a V₅Te₄(201̄) slab [C2/m] (outermost layer Te, subsurface V) was studied in DFT-r2SCAN, where its moment within spheres of topmost atoms (V) equals 1.85 μB.

Within r²SCAN+rVV10, ordered Sn₀.₇₅Ge₀.₂₅Br₂ [R3̄m] is found to have an exfoliation energy of 11.3 meV/Å², an exfoliation energy of 58 meV/atom and a layer ionisation energy of 6.57 eV.